Computed values

Compound & Symmetry & Case & Functional & Calculated direct band gap [eV] \\
\hline
B2PSb & P-4m2 & shear strain of +2.25% between the [110] and [001] directions & GW (G0W0@PBE) & 1.178 \\
MgPo & F-43m & - & HSE06 hybrid DFT & 1.844 \\